We ran DFT-PBE on Ga2AlP3 [No. 44] (+2.25% shear strain between [001] and [100]) (remark: without LO-TO splitting) and found that its maximum zone-center phonon frequency (no LO-TO splitting) is 427 cm^-1.